First-principles data

When ZnAl2ZrN4 in Pm is calculated with GGA-PBEsol, the lowest optical phonon at the zone centre (negative if imaginary) is 128.8 cm⁻¹, the mean electronic relative permittivity is 6.244 and the long-wavelength refractive index (mean over directions) is 2.499.
We ran GGA-PBEsol on Mn2Ge2STe3 in R3m (remark: not the ground state; doubtful) and found that its density of states within about 0.2 eV of the Fermi level is 0.349 states/eV per atom.